- In7NP3As3 in R3m: SevenNet-0 (machine-learned potential) V/N 26.0 Å³/atom